Calculated properties

With HSE12s, we obtain for a (110) slab of Sc-Ag-Zn compound ScAgZn<sub>2</sub> (space group Fm-3m) (18.0 Å thick film) (remark: doubtful: it includes the strain energy of another functional's geometry) a surface energy of 1.16 J/m².
With r2SCAN+rVV10, we obtain for Ta2Mo2S5Se3 (space group P3m1) a density of states within about 0.4 eV of the Fermi level of 0.350 states/eV per atom.
Calculations on a neutral Sc vacancy in ScCo4Al3 (space group P4/mmm) (32-atom cell, from the pure elements) with DFT-HSE06 (remark: doubtful: it includes the strain energy of another functional's geometry) yield a formation energy of 3.71 eV.
Calculations on YScAgCu (space group P4mm) with DFT-PBEsol yield a formation energy of -0.27 eV per atom.
Calculations on a neutral interstitial O atom in Sn<sub>2</sub>GeSi (space group Cm) (24-site supercell) with HSE03 (remark: doubtful: the average over energy may be far from the value at the Fermi level itself, and can even change the other way) yield a density of states within about 0.4 eV of the Fermi level of 0.021 states/eV per atom.
With DFT-r2SCAN, we obtain for a (100) slab of La-Ru-Ni-Ga compound LaRuNiGa<sub>2</sub> (space group P4/nmm) (6.5 Å thick film) a surface energy of 1.39 J/m².
Calculations on a (001) slab of scandium vanadium oxide (ScVO<sub>3</sub>) (space group Pnma) (10.0 Å thick film) with r2SCAN+rVV10 (remark: doubtful) yield a work function of 3.63 eV.
With DFT-PBEsol, we obtain for Zn on the Li site (site 3 of 3) in lithium orthotantalate (Li<sub>3</sub>TaO<sub>4</sub>) (space group P2/c) (1 out of 12) a lattice constant a of 5.124 Å, a lattice constant b of 6.034 Å, a lattice constant c of 5.131 Å, a mean distance from the doped site to its 6 nearest neighbours of 2.118 Å and a change in volume per atom of 1.013 %.
Calculations on Zn3Al5 (space group R-3m) with DFT-PBEsol yield a density of states within about 0.4 eV of the Fermi level of 0.362 states/eV per atom and a highest zone-centre vibration of the computed cell of 361.5 cm⁻¹.
With DFT-PBEsol, we obtain for the Ca-Mg-Ga compound CaMg<sub>5</sub>Ga<sub>2</sub> (space group Immm) a lowest optical phonon at the zone centre (negative if imaginary) of 92.50 cm⁻¹.
Calculations on a sheet of MnCoO4 (space group C2/m) (1 layer) with HSE06+D3(BJ) yield a calculated band gap of 2.77 eV.
Calculations on N on the Se site (next to 1 Ta and 2 W) in tantalum niobium tungsten selenide (Ta<sub>2</sub>NbWSe<sub>8</sub>) (space group Pmm2) (1 out of 16) with r2SCAN+rVV10 yield a lattice constant a of 3.391 Å, a lattice constant b of 13.04 Å, a lattice constant c of 5.888 Å, a mean distance from the doped site to its 3 nearest neighbours of 1.999 Å and a change in volume per atom of -1.158 %.